Computed values

Within r2SCAN, SrInP2O8 in C2/m is found to have a magnetization of 0.070 T and a P(EF) of -100 %.

Within r²SCAN+rVV10, IrBa6O in P-31m is found to have a magnetization of 0.019 T and a P(EF) of 19 %.

RuCr2Nb3 in P4/mmm was studied in r2SCAN, where its magnetization equals 0.098 T and its P(EF) equals -37 %.

ZrRb6F12 in R-3 was studied in r2SCAN, where its magnetization equals 0.055 T and its P(EF) equals -100 %.

CuPt2Ni2 in Immm was studied in r2SCAN, where its magnetization equals 0.37 T and its P(EF) equals -53 %.

Within r2SCAN, Ir3Ru2Gd2B4 in Fmmm is found to have a magnetization of 1.05 T and a P(EF) of 45 %.

UBaK2Se4 in P2/m was studied in r²SCAN+rVV10, where its magnetization equals 0.090 T.

Ni3Ir in P63/mmc was studied in r2SCAN, where its magnetization equals 0.88 T and its P(EF) equals -76 %.